r2SCAN gives PtCo2Si2 (#127) a mean density of states in a window of roughly ±0.2 eV centred on E_F of 0.555 states/eV per atom.
HSE06 predicts that MgHfPtZn (#216) has a mean density of states in a window of roughly ±0.2 eV centred on E_F of 0.362 states/eV per atom and a mean carrier speed at the Fermi energy of 5.093 10⁵ m/s.